Simulation summary

Compound & Symmetry & System & Functional & Calculated E$_{g}$ (direct) [eV] \\
\hline
cubic Ba$_{2}$LaTaS$_{6}$ & Fm$\bar{3}$m & pressure: 4 GPa & PBE0@PBE & 2.159 \\